Simulation summary

monoclinic NiAuAg6In4 (space group Cm); revTPSS (remark: doubtful: it includes the strain energy of another functional's geometry); heat of formation -0.05 eV/atom
cubic Ti4Co7Ge6 (space group Im-3m), neutral antisite cobalt on the titanium sublattice, 34-atom supercell; DFT (LDA); average outward breathing displacement of the defect's nearest neighbours -0.057 Å; maximum host-atom displacement 0.113 Å